First-principles data

Within HSE06, the (11-20) surface of Co2NiCu3 in P3m1 (3.7 Å film) is found to have a calculated band gap of 0.0 eV.
Within r2SCAN+rVV10, a (100) slab of Ge2 La1 Ni1 Ru1 in I-4m2 (slab thickness = 12.2 Å) is found to have a calculated band gap of 0.0 eV.
Cd3 Mg1 S6 Zn2 in P31m was studied in HSE06, where its calculated band gap equals 2.7 eV.
Within HLE17, Ge2 Se2 Sn1 Te1 in Cmc2_1 is found to have a calculated band gap of 1.2 eV.
A (100) film of YIr2P2 (about 8 Å thick (on the ordered crystal's own axes)) was studied in HISS, where its calculated band gap equals 0.0 eV.
A (10-10) slab of Cs4 Cu1 Rb1 Sb2 in R-3m (slab thickness = 9.1 Å) was studied in HSE12, where its calculated band gap equals 0.3 eV.
Within HSE12s, a (100) slab of ordered MgSe0.8Te0.2 in I-4m2 (slab thickness = 8.6 Å) is found to have a calculated band gap of 2.9 eV.
Co1 Mn1 Rh1 Zn1 in F-43m was studied in HSE06, where its calculated band gap equals 0.0 eV.
A (10-10) film of Sc3Ru2Ir (about 8 Å thick ({211} on the underlying cubic axes), with Rh for the outermost Ir) was studied in HSE06, where its calculated band gap equals 0.0 eV.
Within HSE06, a (010) slab of F4 Ir1 in Fdd2 (slab thickness = 16.7 Å) is found to have a calculated band gap of 0.8 eV.
Cu4In2SnSb in Pm was studied in HSE06, where its calculated band gap equals 0.0 eV.
Within r²SCAN, a (001) slab of As2 S1 Sc3 in Immm (slab thickness = 11.3 Å) is found to have a calculated band gap of 0.0 eV.